Simulation summary

1. Ag diffusion along the Σ11 (113)[1-10] symmetric tilt grain boundary in fcc Cu: PBEsol (remark: the same calculation in r2SCAN missed its lab check) energy of Ag in the substitutional position above its ground-state configuration there 0.00 eV, relative energy of the substitutional Ag–vacancy pair on Cu sites, referenced to the most stable Ag state there 0.78 eV
2. Ag diffusion along the coincidence interface between Cu (111) and the (0001) face of β-Si3N4, near-coincidence 9:1 cell, rotated through 0°, Si3N4 layer under -0.3% and -0.3% in-plane strain: PBEsol (remark: the same calculation in r2SCAN missed its lab check; an idealized interface) energy of Ag in the substitutional position above its ground-state configuration there 0.00 eV, relative energy of the substitutional Ag–vacancy pair on Cu sites, referenced to the most stable Ag state there 0.54 eV, energy of the Ag interstitial/interstitialcy relative to the lowest-energy Ag configuration there 0.54 eV